With rev-vdW-DF2, we obtain for Zn in place of one Ru atom 0.3 Å below the Ru(10-11) surface a Zn height above the topmost atoms of the clean surface of -0.04 Å, a displacement Δr of Zn from its nominal lattice site of 0.26 Å, a closest zinc–ruthenium contact distance of 2.64 Å, a QTAIM charge of Zn of 0.21 e and a maximum host-atom displacement of 0.08 Å.
Calculations on the silylation Ta((CH$_{3}$)$_{3}$CN)(N(CH$_{3}$)$_{2}$)3 + SiHCl$_{3}$ → Ta((CH$_{3}$)$_{3}$CN)(N(CH$_{3}$)$_{2}$)2(SiCl$_{3}$) + HN(CH$_{3}$)$_{2}$ in the gas phase with PBE0-D3(BJ)//ωB97X-D3(BJ) (remark: not checked against measurements) yield an enthalpy of reaction at 298 K of 32.0 kJ mol⁻¹.
With rev-vdW-DF2, we obtain for the band of the N-C stretch of CH2 bonded to C and N (mixed with the N-C stretch of CH3 bonded to N; the higher in wavenumber of 2 such; 3 modes per cell) at the reacting site after the step N-H* + Hf(NEtMe)4 → N-Hf(NEtMe)3* + HNEtMe on Si(100)-(2×1), with one NH2 and one H on each dimer, and every NH2 on the same side of the row (1.2 nm² cell) (remark: the product may have lower forms) an intensity-weighted band centre (harmonic) of 1147 cm-1.
Calculations on the gas-phase dissociative ionization e⁻ + Hdmap → CH3CH(CH2)OH + NMe2⁺ (rearranged) + 2 e⁻ (parent molecule: 1-dimethylamino-2-propanol) with ωB97M-V//ωB97X-D3(BJ) yield a thermodynamic threshold energy at 0 K of 9.19 eV.
With RPBE//rev-vdW-DF2, we obtain for CCHCHCHC* → CHCHC* + CHC* on the Al/Cu-terminated θ-CuAl$_{2}$(101) surface (remark: not checked against measurements) an energy of reaction with all species adsorbed separately of 0.52 eV.
Calculations on an ordered monolayer of the amine C10H6F17N (R-NH2 → RNH2*, R = 1H,1H,2H,2H-perfluorodecyl) on uncovered (110) surface of TiO$_{2}$ with the rutile structure with optB88-vdW on rev-vdW-DF2 geometries (remark: this kind of calculation missed its lab check; sensitive to the slab's thickness) yield a packing density with the lowest energy per molecule among 2.09, 2.61 and 3.49 of 2.61 molecules/nm².
Calculations on Pd$_{2}$Si (P$\bar{6}$2m, no. 189) (Fe$_{2}$P-type phase, stretched in the [10$\bar{1}$0] direction under uniaxial stress conditions) with RPBE (remark: past the first instability in r2SCAN) yield a true stress at 5% elongation of 4.27 GPa, a true stress at 7.5% elongation of 5.93 GPa, a true stress at 10% elongation of 7.32 GPa, a true stress at 12.5% elongation of 7.96 GPa, a true stress at 15% elongation of 8.61 GPa and a true stress at 17.5% elongation of 9.49 GPa.
Calculations on W on Hf's site next to a vacancy of O in monoclinic HfO2 (P21/c) (charge -2, spin 1, on the O site with 3 Hf at a mean 2.08 Å, about C1 symmetry, nucleus: Hf with 6 O at 2.07 to 2.40 Å and 1 W at 2.77 Å, 2.77 Å from the atom with the most spin) with HSE06 (remark: the ground state is unsure) yield an integrated spin magnetization in the atom's Voronoi volume of 0.108 electrons, a PAW-sphere p spin population of the atom of 0.003 electrons and a d-orbital spin population in the atom's PAW sphere of 0.056 electrons.
Calculations on the band of the O-H stretch of OH bonded to Hf and Zn (one mode per cell) at the reacting site after the step Hf-O-H* + ZnEt2 → Hf-O-ZnEt* + C2H6 (earlier: HfCl4 binds at O-H and loses Cl as HCl, then H2O replaces the grafted group's Cl with OH, releasing HCl (three times)) on α-cristobalite SiO$_{2}$(101) slab bearing 4.9 single silanols (≡Si-OH) per square nanometer of surface (supercell cross-section 1.6 nm²) with rev-vdW-DF2 (remark: the product may have lower forms) yield an average bond length for the stretching mode of 0.968 Å.
Calculations on the product complex of the gas-phase protolysis Ta((CH3)3CN)(N(CH3)2)3 + HI → Ta((CH3)3CN)(N(CH3)2)2I + HN(CH3)2 (in the singlet electronic state) with ωB97X-D3(BJ) yield a distance between the H and N atoms that become bonded in the reaction of 1.02 Å and a H-N MBO (bond formed on reaction) of 0.94.
Calculations on Sn$_{4}$Ni$_{3}$ (C2/m, no. 12) with RPBE + Boltzmann transport (remark: the same calculation in r2SCAN missed its lab check) yield a ρ$_{xx}$ at 295 K (phonon-limited, along a) of 22.4 μΩ cm, a phonon-limited resistivity at 295 K, yy component, along b of 11.0 μΩ cm, a phonon-limited resistivity at 295 K, zz component of 20.7 μΩ cm, a ρ$_{xz}$ at 295 K (phonon-limited) of 7.74 μΩ cm and an average electrical resistivity over crystal directions at 295 K, phonon scattering only of 15.2 μΩ cm.
With HSE06, we obtain for the (Be$_\text{Ga}$–Sn$_\text{Ga}$) defect complex in beta-Ga$_{2}$O$_{3}$ (charge +1, spin 1/2, on the Ga site with 4 O at a mean 1.84 Å and the Ga site with 6 O at a mean 2.00 Å, about Cs symmetry, nucleus: Be with 3 O at 1.59 to 1.67 Å, part of the defect, 1.95 Å from the atom with the most spin) a smallest in absolute value of the three ⁹Be principal hyperfine couplings of 0.19 MHz, a ⁹Be hyperfine eigenvalue with the intermediate magnitude of 3.39 MHz and a largest-magnitude principal ⁹Be hyperfine value of 3.41 MHz.